Simulation summary

1. YPt2Sn (Cmcm): r2SCAN meta-GGA interband ε2 (3 eV) 11, interband ε2 (5 eV) 9.1
2. orthorhombic HfCuGaAl (Pmmm): r2SCAN meta-GGA interband ε2 (3 eV) 17, interband ε2 (5 eV) 11
3. trigonal La3MgAl2O9 (P-3m1): r2SCAN meta-GGA interband ε2 (0.5 eV) 5.7, interband ε2 (0.75 eV) 2.7, interband ε2 (1 eV) 1.7, interband ε2 (1.25 eV) 1.1, interband ε2 (1.5 eV) 0.86, interband ε2 (2 eV) 0.13
4. orthorhombic ScNiP (Pnma): r2SCAN meta-GGA interband ε2 (0.5 eV) 22, interband ε2 (0.75 eV) 17, interband ε2 (1 eV) 22, interband ε2 (1.25 eV) 23, interband ε2 (1.5 eV) 24, interband ε2 (2 eV) 23
5. tetragonal Pd5AuAs (P4/mmm): r2SCAN meta-GGA interband ε2 (3 eV) 13, interband ε2 (5 eV) 5.6
6. rhombohedral Ca2Pd6Ge (R-3m): r2SCAN meta-GGA interband ε2 (3 eV) 11, interband ε2 (5 eV) 4.7
7. monoclinic Ti2Nb2In (C2/m): r2SCAN meta-GGA interband ε2 (0.5 eV) 67, interband ε2 (0.75 eV) 49, interband ε2 (1 eV) 45, interband ε2 (1.25 eV) 41, interband ε2 (1.5 eV) 33, interband ε2 (2 eV) 26
8. cubic YRhPdZn (F-43m): r2SCAN meta-GGA interband ε2 (3 eV) 9.4, interband ε2 (5 eV) 6.3